Computed values

hexagonal Sr2Mg3In (#194) / r²SCAN / solar absorptance of a flat surface: 33 % / localized surface plasmon resonance quality factor −ε1/ε2 at 300 nm: 0.91 / optical reflectance for 300 nm light: 55 % / luminous transmittance in daylight (10 nm film): 30 %